Computed values

crystal	system	method	remark	log10 of the uptake selectivity for Mo(110) over SiOCH (ratio of rates) at 250 °C	log10 of the uptake selectivity for Mo(110) over SiOCH (ratio of rates) at 400 °C	log10 of the uptake selectivity for Mo(110) over SiOCH (ratio of rates) at 550 °C
Mo(110) (bare) versus SiOCH, represented by methylated amorphous SiO2 with 2.8 Si–CH3 and 1.4 OH per nm²	initial uptake of MoOF4 with no inhibitor, precursor gas at 10 Pa	transition-state theory on optB88-vdW//r2SCAN+rVV10 (no better than guessing on published processes)	r2SCAN+rVV10 missed its lab check on sticking probabilities; first steps on ideal surfaces, not a film's selectivity; one patch of a glass that a learned potential made; the slab may have a lower form; this approach missed its lab check on selectivity; uptake on Mo(110) may be too high	4.1	4.2	4.2